Task: estimate the r2SCAN result for ZnAg₂La (space group R3̄m, #166) (at the lattice parameters of SrAg₂Zn).
Answer: mean NN distance 2.865 Å and mean distance between the lanthanum site and the 14 closest atoms 3.516 Å

Q: What does PBEsol give for Si₃C (space group R3̄m, #166)?
A: The ΔEf is 0.3 eV per atom.

Q: What does LDA give for Ga₂InB₂Sb₅ (space group R3m, #160) (pressurized to 1.5 GPa)?
A: The atomic volume is 24 A^3/atom.

Task: estimate the PET-OMAD-S (machine-learned potential) result for TlIrBe₄ (space group F4̄3m, #216).
Answer: lowest q = 0 optical phonon frequency ν_opt (minus sign if imaginary) 137.0 cm^-1

Q: What does optB86b-vdW give for Al₂W (space group Cmcm, #63) (pressurized to 1.5 GPa)?
A: The atomic volume is 15 A^3/atom.

Q: What does r2SCAN give for Al₂PSb (space group R3m, #160) (-4.5% (101̄0) biaxial strain)?
A: The lowest q = 0 optical phonon frequency ν_opt (minus sign if imaginary) is 63.14 cm^-1, the directionally averaged lattice thermal conductivity κL at 300 K is 36.14 W m⁻¹ K⁻¹, the lattice thermal conductivity perpendicular to the c axis at 300 K is 39.61 W m⁻¹ K⁻¹, the κph ∥ c at 300 K is 29.20 W m⁻¹ K⁻¹ and the direction-averaged lattice contribution to the thermal conductivity at 300 K with every element isotopically pure is 36.85 W m⁻¹ K⁻¹.

Q: What does r2SCAN+SOC give for Cu₃Al₂Ge (space group R3̄m, #166)?
A: The ΔEf is 0.0 eV per atom.

Q: What does HSE06 give for AuMgP (space group P4/nmm, #129)?
A: The computed energy band gap is 0.0 eV.

Task: estimate the LDA result for KBrCl₂ (space group P6₃/mmc, #194) (at the lattice parameters of RbBrCl₂).
Answer: computed energy band gap 2.1 eV

Task: estimate the HSE06 result for CuPdScGe₂ (space group I4̄m2, #119) (remark: without LO-TO splitting).
Answer: top zone-centre optical mode 305 cm^-1

Q: What does evGW0@r2SCAN give for Sr4O2SBr2 (space group C2/m)?
A: The computed minimum direct band gap is 4.088 eV.

Task: estimate the MGGAC result for Al₂GaP₃ (space group Imm2, #44).
Answer: computed energy band gap 2.3 eV